Simulation summary

MACE-MPA-0 (machine-learned potential) run on defect chalcopyrite zinc gallium telluride (space group I-4), Pb_Ga defect (site 1 of 2), substitution level 1/10 finished: ΔE_sub = 0.92 eV
r2SCAN meta-GGA run on Mg3Zn3S5Se (space group P3m1), Au substituting for Zn (site 3 of 3), 1 in 9 finished: ΔE_sub = 2.71 eV
r2SCAN meta-GGA run on Mo2WZrSi4 (space group Pmm2), Sc_W defect, substitution level 1/4 finished: ΔE_sub = -1.29 eV
DFT (PBEsol) run on Cd4SSe3 (space group P3m1), Te substituting for Se (site 2 of 3), 1 in 12 finished: ΔE_sub = 0.51 eV
DFT (PBE) run on AlGaNAs (space group P3m1), Fe_Ga defect (4-fold site), substitution level 1/8 (remark: doubtful: it includes the strain energy of another functional's geometry) finished: ΔE_sub = 0.57 eV
RPBE run on NiCoGe2Si2 (space group R3m), Pd_Co defect, substitution level 1/4 (remark: doubtful) finished: ΔE_sub = 0.50 eV
r2SCAN meta-GGA run on AlTaHfC (space group P-3m1), O_C defect (next to 6 Ta), substitution level 1/8 (remark: doubtful) finished: ΔE_sub = -0.62 eV
LAK run on Mo2Nb3TiC3 (space group P3m1), Ta_Ti defect, substitution level 1/4 (remark: doubtful: it includes the strain energy of another functional's geometry) finished: ΔE_sub = -0.13 eV